Calculated properties

| Compound | Symmetry | Case | Method | Curie point from linear-response theory [K] |
|---|---|---|---|---|
| cubic Be₃Fe | Pm-3m | transition: Curie | r²SCAN linear response, Monte Carlo | 1029 |